Computed values

| Formula | Symmetry | System | Theory | Calculated electronic band gap [eV] |
|---|---|---|---|---|
| NaAgHgO₂ | I4mm | at 5 GPa | DFT-PBEsol | 0.00 |